DFT-HSE06 run on NiSe, (11-20) surface slab, t ≈ 10 Å, outermost Se atoms replaced with Te (remark: doubtful: this k-mesh is coarse for a metal) finished: work function = 4.83 eV
DFT-PBE run on SnHfSe4, atomically thin sheet finished: work function = 5.78 eV
DFT-PBE run on PdPtSi2 (010) surface (Pmc21), 12.2 Å thick film finished: work function = 4.78 eV
DFT-PBE run on Bi2Te3-type In2Te3 (R-3m), sheet, 1 layer finished: work function = 5.31 eV